{"formula": "C11b Ti2Pd", "case": "-0.75% uniaxial strain along [100]", "xc": "PET-OMAD-S (machine-learned potential)", "energy relative to the unstrained cell [meV/atom]": 0.204, "uniaxial stress, positive in tension [GPa]": -0.607}
{"formula": "Ca2Au2AsP", "sg": "P3m1", "case": "+3.6% shear strain between [0001] and [11-20]", "xc": "SG4", "energy relative to the unstrained cell [meV/atom]": 2.565, "shear stress [GPa]": 1.091}
{"formula": "ScNbCo4", "sg": "F-43m", "case": "-1% biaxial strain in the (110) plane", "xc": "PET-OMat-S (machine-learned potential)", "energy relative to the unstrained cell [meV/atom]": 2.536, "mean in-plane stress, positive in tension [GPa]": -3.180}
{"formula": "4H-ZnS", "sg": "P63mc", "case": "-1% uniaxial strain along [11-20]", "xc": "Stillinger-Weber (force field)", "energy relative to the unstrained cell [meV/atom]": 0.434, "uniaxial stress, positive in tension [GPa]": -0.710}
{"formula": "A15 Fe", "case": "+2.4% biaxial strain in the (001) plane, other dimensions held", "xc": "MACE-MPA-0 (machine-learned potential)", "energy relative to the unstrained cell [meV/atom]": 14.19, "mean in-plane stress, positive in tension [GPa]": 7.991}
{"formula": "full-Heusler LuPd2Sn", "case": "+0.75% shear strain between [001] and [110]", "xc": "MACE-MPA-0 (machine-learned potential)", "energy relative to the unstrained cell [meV/atom]": 0.162, "shear stress [GPa]": 0.366}
{"formula": "Ni7Al", "sg": "I4/mmm", "case": "+1.5% biaxial strain in the (100) plane, other dimensions held", "xc": "EAM (force field)", "energy relative to the unstrained cell [meV/atom]": 5.805, "mean in-plane stress, positive in tension [GPa]": 5.533}
{"formula": "Cd2SSe", "sg": "R3m", "case": "-3% biaxial strain in the (0001) plane", "xc": "Stillinger-Weber (force field)", "energy relative to the unstrained cell [meV/atom]": 19.39, "mean in-plane stress, positive in tension [GPa]": -4.088}
{"formula": "MgZnO2", "sg": "Pmmn", "case": "+1.5% biaxial strain in the (100) plane", "xc": "PBEsol", "energy relative to the unstrained cell [meV/atom]": 3.918, "mean in-plane stress, positive in tension [GPa]": 4.974}
{"formula": "Sr2MgSb2", "sg": "Cmc21", "case": "-1.6% uniaxial strain along [001]", "xc": "PBEsol", "energy relative to the unstrained cell [meV/atom]": 0.567, "uniaxial stress, positive in tension [GPa]": -0.348}
{"formula": "InSn", "sg": "P4/mmm", "case": "+2% uniaxial strain along [100]", "xc": "r2SCAN+SOC", "remark": "doubtful: the k-mesh, or the interpolation on it, may be too coarse", "energy relative to the unstrained cell [meV/atom]": 2.433, "uniaxial stress, positive in tension [GPa]": 1.365}
{"formula": "AgSnSb", "sg": "F-43m", "case": "+2.25% uniaxial strain along [001], other dimensions held", "xc": "HISS+SOC", "energy relative to the unstrained cell [meV/atom]": 3.423, "uniaxial stress, positive in tension [GPa]": 1.797}